| Crystal | Space group | Theory | Shear modulus [GPa] | Young's modulus [GPa] |
|---|---|---|---|---|
| defect chalcopyrite HgGa2S4 | I-4 | r²SCAN+rVV10 | 23 | 60 |